r2SCAN meta-GGA gives Mg4PtAu3Ga2 (C2) an electronic density of states near the Fermi level (within about 0.4 eV) of 0.310 states/eV per atom, a highest Gamma-point phonon wavenumber of the calculated cell of 281.1 cm⁻¹ and an excess enthalpy over a mechanical mixture of Immm Mg2Pt2Ga and Immm Mg2Au2Ga of -0.311 meV per atom.
DFT-LDA predicts that rock-salt ScS (Fm-3m) has an electronic density of states near the Fermi level (within about 0.4 eV) of 0.484 states/eV per atom.
OFR2 gives orthorhombic ordered HfZr0.5Ti0.5N (Amm2) an electronic density of states near the Fermi level (within about 0.4 eV) of 0.458 states/eV per atom.
r2SCAN+SOC predicts that Ca2N2H (C2/c) has an electronic density of states near the Fermi level (within about 0.4 eV) of 0.333 states/eV per atom.
DFT (PBEsol) gives monoclinic Ta9SnPb2 (C2/m) an electronic density of states near the Fermi level (within about 0.4 eV) of 0.649 states/eV per atom, a highest Gamma-point phonon wavenumber of the calculated cell of 210.4 cm⁻¹ and an excess enthalpy over a mechanical mixture of P4/mmm Ta3Sn and P4/mmm Ta3Pb of -2.342 meV per atom.
r2SCAN meta-GGA predicts that orthorhombic ZrRu2In (Cmmm) has an electronic density of states near the Fermi level (within about 0.4 eV) of 0.626 states/eV per atom and a highest Gamma-point phonon wavenumber of the calculated cell of 235.7 cm⁻¹.
SCAN gives trigonal Pd9Al2Sn (P-3m1) an electronic density of states near the Fermi level (within about 0.4 eV) of 0.659 states/eV per atom.
MS-B86bl gives cubic RuNi3Si8 (Pm-3m) (+2.4% (001) biaxial strain) an electronic density of states near the Fermi level (within about 0.4 eV) of 0.236 states/eV per atom.
HISS+SOC gives trigonal VHfTaC3 (P-3m1) an electronic density of states near the Fermi level (within about 0.4 eV) of 0.219 states/eV per atom.
r2SCAN meta-GGA predicts that Pt4AgTi4Cu (Pmm2) has an electronic density of states near the Fermi level (within about 0.4 eV) of 0.862 states/eV per atom and a highest Gamma-point phonon wavenumber of the calculated cell of 278.8 cm⁻¹.
HSE06 hybrid DFT predicts that SrYAl2Ga2 (Imm2) has an electronic density of states near the Fermi level (within about 0.4 eV) of 0.415 states/eV per atom, a highest Gamma-point phonon wavenumber of the calculated cell of 318.7 cm⁻¹ and an excess enthalpy over a mechanical mixture of F-43m SrYAl4 and F-43m SrYGa4 of -9.932 meV per atom.
LDA (VWN) gives tetragonal Co2ZrGe2 (I4/mmm) an electronic density of states near the Fermi level (within about 0.4 eV) of 0.738 states/eV per atom.
optPBE-vdW predicts that monoclinic MnIr5 (P2/m) has an electronic density of states near the Fermi level (within about 0.4 eV) of 0.992 states/eV per atom, a DOS spin polarization near EF of 23.10 % and a largest single-site spin moment (m_max) of 2.528 Bohr magnetons.
DFT (PBEsol) gives monoclinic Nb8Ni3Ru (C2/m) (-1% (001) biaxial strain) an electronic density of states near the Fermi level (within about 0.4 eV) of 0.977 states/eV per atom, an E(ε) − E(0) of 2.637 meV per atom and a mean in-plane normal stress in the tension-positive convention of -2.632 GPa.
DFT (PBEsol) predicts that orthorhombic Ga3NAs2 (Imm2) has an electronic density of states near the Fermi level (within about 0.4 eV) of 0.046 states/eV per atom.
r2SCAN+D3(BJ) predicts that triclinic ordered IrSn0.5Ge0.5Se4 (P-1) has an electronic density of states near the Fermi level (within about 0.4 eV) of 0.597 states/eV per atom and a highest Gamma-point phonon wavenumber of the calculated cell of 224.6 cm⁻¹.